| compound | case | functional | remark | d_N-C [Å] | d_N-Si [Å] | perpendicular height above the outermost heavy atom of the adsorbate-free substrate [Å] |
|---|---|---|---|---|---|---|
| bare Si0.5Ge0.5(100), with buckled dimers (p(2×2)) | N atom (bonded to 2 C and Si) of intact adsorbed SiMe2(NMe2)2, coverage 0.82 per nm² | r2SCAN+rVV10 | one random arrangement of the alloy; at best metastable, as a reacted form is lower | 1.45 | 1.72 | 4.0 |